DFT results

diffusion of Cd along the fcc Cu Σ5 (310)[001] symmetric tilt GB; RPBE (remark: the same calculation in r2SCAN missed its lab check); segregation energy from its most stable site in bulk Cu (negative if bound): -0.88 eV